DFT results

Q: What does HSE06-D3(BJ)//r2SCAN+rVV10 give for a full inhibitor layer of pyrrole (bound by pyrrole + OH* → C4H4N* + H2O) on a-HfO2 with an OH site density of 6.7 sites/nm² (grafting density 3.3 molecules/nm², 1.19 nm² simulation cell) (remark: r2SCAN+rVV10 missed its lab check on layers' densities and losses; one patch of a glass that a learned potential made; the full layer is unfavourable at 200 °C and 100 Pa)?
A: The mean reaction energy per molecule is 0.34 eV and the reaction energy for re-adsorption of the most weakly bound molecule is 0.41 eV.

Task: estimate the RPBE//r2SCAN+rVV10 result for a full inhibitor layer of thiophene (bound by thiophene → C4H4S*) on pristine W(110) (grafting density 2.7 molecules/nm², 1.48 nm² simulation cell) (remark: r2SCAN+rVV10 missed its lab check on layers' densities and losses).
Answer: mean reaction energy per molecule -2.14 eV and reaction energy for re-adsorption of the most weakly bound molecule -1.13 eV